Simulation summary

Within r2SCAN meta-GGA, orthorhombic Ti₄C₃O (#65) is found to have a root mean square Fermi speed of 0.56 ×10⁶ m/s, a coupling weighted logarithmic mean phonon energy of 43 meV, a coupling weighted root mean square phonon energy of 52 meV, a lambda times mean square phonon energy of 990 meV², a phonon energy below which half of lambda lies of 42 meV and a highest phonon energy of 90 meV.
cubic CaIn (#221) was studied in r2SCAN meta-GGA, where its root mean square Fermi speed equals 1.02 ×10⁶ m/s, its coupling weighted logarithmic mean phonon energy equals 6.3 meV, its coupling weighted root mean square phonon energy equals 9.9 meV, its lambda times mean square phonon energy equals 55 meV², its phonon energy below which half of lambda lies equals 5.5 meV and its highest phonon energy equals 24 meV.
tetragonal YRu₂Al₂B (#123) was studied in r2SCAN meta-GGA, where its root mean square Fermi speed equals 0.47 ×10⁶ m/s, its coupling weighted logarithmic mean phonon energy equals 20 meV, its coupling weighted root mean square phonon energy equals 28 meV, its lambda times mean square phonon energy equals 300 meV², its phonon energy below which half of lambda lies equals 16 meV and its highest phonon energy equals 88 meV.
Li2AgIn (F-43m) was studied in r2SCAN meta-GGA, where its root mean square Fermi speed equals 1.11 ×10⁶ m/s, its coupling weighted logarithmic mean phonon energy equals 12 meV, its coupling weighted root mean square phonon energy equals 21 meV, its lambda times mean square phonon energy equals 170 meV², its phonon energy below which half of lambda lies equals 12 meV and its highest phonon energy equals 44 meV.
Zr5GeSb3 (P63/mcm) was studied in r2SCAN meta-GGA, where its root mean square Fermi speed equals 0.36 ×10⁶ m/s, its coupling weighted logarithmic mean phonon energy equals 16 meV, its coupling weighted root mean square phonon energy equals 18 meV, its lambda times mean square phonon energy equals 130 meV², its phonon energy below which half of lambda lies equals 17 meV and its highest phonon energy equals 34 meV.
Within PBEsol + spin-orbit coupling, skutterudite-type NiSb₃ is found to have a root mean square Fermi speed of 0.44 ×10⁶ m/s, a coupling weighted logarithmic mean phonon energy of 12 meV, a coupling weighted root mean square phonon energy of 14 meV, a lambda times mean square phonon energy of 91 meV², a phonon energy below which half of lambda lies of 12 meV and a highest phonon energy of 29 meV.
trigonal SrLaAg₂Ge₂ (#164) was studied in r2SCAN meta-GGA, where its root mean square Fermi speed equals 0.42 ×10⁶ m/s, its coupling weighted logarithmic mean phonon energy equals 10 meV, its coupling weighted root mean square phonon energy equals 13 meV, its lambda times mean square phonon energy equals 63 meV², its phonon energy below which half of lambda lies equals 10 meV and its highest phonon energy equals 26 meV.
Within DFT (PBEsol), rhombohedral Pd₂₀Te₇ (#148) is found to have a root mean square Fermi speed of 0.28 ×10⁶ m/s, a coupling weighted logarithmic mean phonon energy of 7.7 meV, a coupling weighted root mean square phonon energy of 11 meV, a lambda times mean square phonon energy of 61 meV², a phonon energy below which half of lambda lies of 7.9 meV and a highest phonon energy of 25 meV.
Within r2SCAN meta-GGA, orthorhombic Zr₃AlN (#63) is found to have a root mean square Fermi speed of 0.42 ×10⁶ m/s, a coupling weighted logarithmic mean phonon energy of 23 meV, a coupling weighted root mean square phonon energy of 28 meV, a lambda times mean square phonon energy of 300 meV², a phonon energy below which half of lambda lies of 21 meV and a highest phonon energy of 63 meV.
tetragonal Ta₄CuGe (#97) was studied in r2SCAN meta-GGA, where its root mean square Fermi speed equals 0.39 ×10⁶ m/s, its coupling weighted logarithmic mean phonon energy equals 14 meV, its coupling weighted root mean square phonon energy equals 16 meV, its lambda times mean square phonon energy equals 110 meV², its phonon energy below which half of lambda lies equals 14 meV and its highest phonon energy equals 35 meV.
Within r2SCAN meta-GGA, D019 titanium trialuminide is found to have a root mean square Fermi speed of 0.48 ×10⁶ m/s, a coupling weighted logarithmic mean phonon energy of 26 meV, a coupling weighted root mean square phonon energy of 29 meV, a lambda times mean square phonon energy of 360 meV², a phonon energy below which half of lambda lies of 26 meV and a highest phonon energy of 46 meV.
Within r2SCAN meta-GGA, tetragonal pentatantalum trisilicide is found to have a root mean square Fermi speed of 0.55 ×10⁶ m/s, a states of both spins at Fermi level of 0.32 per eV per atom, an electron phonon coupling lambda of 0.33, a transport electron phonon coupling of 0.33, a phonon energy below which half of the transport coupling lies of 17 meV and a phonon energy below which half of the resistivity at 77 K lies of 16 meV.
trigonal PdAuBi₂ (#164) was studied in r2SCAN meta-GGA, where its root mean square Fermi speed equals 0.97 ×10⁶ m/s, its coupling weighted logarithmic mean phonon energy equals 7.0 meV, its coupling weighted root mean square phonon energy equals 8.5 meV, its lambda times mean square phonon energy equals 40 meV², its phonon energy below which half of lambda lies equals 7.2 meV and its highest phonon energy equals 21 meV.
Within r2SCAN meta-GGA, tetragonal Ta₅Ge₃ (#140) is found to have a root mean square Fermi speed of 0.52 ×10⁶ m/s, a coupling weighted logarithmic mean phonon energy of 15 meV, a coupling weighted root mean square phonon energy of 17 meV, a lambda times mean square phonon energy of 130 meV², a phonon energy below which half of lambda lies of 14 meV and a highest phonon energy of 37 meV.
Within r2SCAN meta-GGA, hP12-tungsten diboride is found to have a root mean square Fermi speed of 0.71 ×10⁶ m/s, a coupling weighted logarithmic mean phonon energy of 30 meV, a coupling weighted root mean square phonon energy of 47 meV, a lambda times mean square phonon energy of 790 meV², a phonon energy below which half of lambda lies of 21 meV and a highest phonon energy of 120 meV.
Within r2SCAN meta-GGA, tetragonal LaAgGa₂Al₄ (#123) is found to have a root mean square Fermi speed of 0.64 ×10⁶ m/s, a coupling weighted logarithmic mean phonon energy of 14 meV, a coupling weighted root mean square phonon energy of 20 meV, a lambda times mean square phonon energy of 150 meV², a phonon energy below which half of lambda lies of 12 meV and a highest phonon energy of 41 meV.
Within PBEsol + spin-orbit coupling, hexagonal PdBi (#194) is found to have a root mean square Fermi speed of 0.78 ×10⁶ m/s, a coupling weighted logarithmic mean phonon energy of 8.4 meV, a coupling weighted root mean square phonon energy of 10 meV, a lambda times mean square phonon energy of 48 meV², a phonon energy below which half of lambda lies of 8.6 meV and a highest phonon energy of 24 meV.
Within PBEsol + spin-orbit coupling, β-wolfram is found to have a root mean square Fermi speed of 0.45 ×10⁶ m/s, a states of both spins at Fermi level of 0.34 per eV per atom, an electron phonon coupling lambda of 0.27, a transport electron phonon coupling of 0.27, a phonon energy below which half of the transport coupling lies of 17 meV and a phonon energy below which half of the resistivity at 77 K lies of 17 meV. Experimentally, W (Im-3m) has an electron–phonon coupling constant of 0.28 (by McMillan's formula).
hexagonal LaCuSn (#194) was studied in r2SCAN meta-GGA, where its root mean square Fermi speed equals 0.49 ×10⁶ m/s, its states of both spins at Fermi level equals 0.16 per eV per atom, its electron phonon coupling lambda equals 0.11, its transport electron phonon coupling equals 0.12, its phonon energy below which half of the transport coupling lies equals 12 meV and its phonon energy below which half of the resistivity at 77 K lies equals 11 meV.
tetragonal scandium monogermanide (#141) was studied in r2SCAN meta-GGA, where its root mean square Fermi speed equals 0.29 ×10⁶ m/s, its coupling weighted logarithmic mean phonon energy equals 19 meV, its coupling weighted root mean square phonon energy equals 22 meV, its lambda times mean square phonon energy equals 200 meV², its phonon energy below which half of lambda lies equals 20 meV and its highest phonon energy equals 33 meV.
hexagonal Zr₅Ge₃N (#193) was studied in r2SCAN meta-GGA, where its root mean square Fermi speed equals 0.34 ×10⁶ m/s, its coupling weighted logarithmic mean phonon energy equals 17 meV, its coupling weighted root mean square phonon energy equals 22 meV, its lambda times mean square phonon energy equals 200 meV², its phonon energy below which half of lambda lies equals 16 meV and its highest phonon energy equals 70 meV.
Within r2SCAN meta-GGA, orthorhombic FeCoAl₁₂ (#38) is found to have a root mean square Fermi speed of 0.46 ×10⁶ m/s, a coupling weighted logarithmic mean phonon energy of 18 meV, a coupling weighted root mean square phonon energy of 27 meV, a lambda times mean square phonon energy of 280 meV², a phonon energy below which half of lambda lies of 23 meV and a highest phonon energy of 58 meV.
Within r2SCAN meta-GGA, metallic silver is found to have a root mean square Fermi speed of 1.49 ×10⁶ m/s, a coupling weighted logarithmic mean phonon energy of 12 meV, a coupling weighted root mean square phonon energy of 14 meV, a lambda times mean square phonon energy of 26 meV², a phonon energy below which half of lambda lies of 13 meV and a highest phonon energy of 21 meV.
Within PBEsol + spin-orbit coupling, IrSn2 (Fm-3m) is found to have a root mean square Fermi speed of 0.71 ×10⁶ m/s, a coupling weighted logarithmic mean phonon energy of 11 meV, a coupling weighted root mean square phonon energy of 14 meV, a lambda times mean square phonon energy of 90 meV², a phonon energy below which half of lambda lies of 13 meV and a highest phonon energy of 22 meV.
Ti2Pd3 (Cmcm) was studied in r2SCAN meta-GGA, where its root mean square Fermi speed equals 0.29 ×10⁶ m/s, its coupling weighted logarithmic mean phonon energy equals 12 meV, its coupling weighted root mean square phonon energy equals 16 meV, its lambda times mean square phonon energy equals 110 meV², its phonon energy below which half of lambda lies equals 11 meV and its highest phonon energy equals 36 meV.
orthorhombic BaAuAl₂ (#63) was studied in PBEsol + spin-orbit coupling, where its root mean square Fermi speed equals 0.56 ×10⁶ m/s, its coupling weighted logarithmic mean phonon energy equals 14 meV, its coupling weighted root mean square phonon energy equals 19 meV, its lambda times mean square phonon energy equals 130 meV², its phonon energy below which half of lambda lies equals 17 meV and its highest phonon energy equals 41 meV.
trigonal IrAuSn₂ (#164) was studied in r2SCAN meta-GGA, where its root mean square Fermi speed equals 0.95 ×10⁶ m/s, its coupling weighted logarithmic mean phonon energy equals 9.1 meV, its coupling weighted root mean square phonon energy equals 11 meV, its lambda times mean square phonon energy equals 64 meV², its phonon energy below which half of lambda lies equals 8.1 meV and its highest phonon energy equals 24 meV.
trigonal Mg₂ZrN₂ (#164) was studied in r2SCAN meta-GGA, where its root mean square Fermi speed equals 0.60 ×10⁶ m/s, its coupling weighted logarithmic mean phonon energy equals 38 meV, its coupling weighted root mean square phonon energy equals 46 meV, its lambda times mean square phonon energy equals 690 meV², its phonon energy below which half of lambda lies equals 44 meV and its highest phonon energy equals 74 meV.
Within r2SCAN meta-GGA, hexagonal Nb₄InAlC₂ (#187) is found to have a root mean square Fermi speed of 0.49 ×10⁶ m/s, a coupling weighted logarithmic mean phonon energy of 25 meV, a coupling weighted root mean square phonon energy of 36 meV, a lambda times mean square phonon energy of 520 meV², a phonon energy below which half of lambda lies of 23 meV and a highest phonon energy of 78 meV.
tetragonal TbNi₂Si₂ (#139) was studied in r2SCAN meta-GGA, where its root mean square Fermi speed equals 0.47 ×10⁶ m/s, its coupling weighted logarithmic mean phonon energy equals 20 meV, its coupling weighted root mean square phonon energy equals 26 meV, its lambda times mean square phonon energy equals 280 meV², its phonon energy below which half of lambda lies equals 18 meV and its highest phonon energy equals 48 meV.
Within r2SCAN meta-GGA, trigonal Zr₁₀Ge₆C (#162) is found to have a root mean square Fermi speed of 0.30 ×10⁶ m/s, a coupling weighted logarithmic mean phonon energy of 17 meV, a coupling weighted root mean square phonon energy of 20 meV, a lambda times mean square phonon energy of 150 meV², a phonon energy below which half of lambda lies of 16 meV and a highest phonon energy of 60 meV.